First-principles data

Q: What does LAK on r2SCAN geometries give for an O atom (bonded to 2 In, 1 Ga and 1 Zn at 1.94 to 2.20 Å) in amorphous InGaZnO4 (defect-free, quenched sample 5) (remark: such values missed their lab check; a learned potential made the glass)?
A: The quadrupole coupling C_Q of ¹⁷O is -1.91 MHz.